Computed values

r²SCAN run on tetragonal Au7Cu3 in P4/mmm finished: theoretical density = 16.55 g/cm³, energy relative to the most stable decomposition products = 1 meV atom⁻¹, E_coh per atom = 3.60 eV per atom, Fermi-level density of states = 0.28 per eV per atom
r²SCAN run on Mg5Zn6 in Cmmm finished: theoretical density = 4.45 g/cm³, energy relative to the most stable decomposition products = 39 meV atom⁻¹, E_coh per atom = 1.68 eV per atom, Fermi-level density of states = 0.25 per eV per atom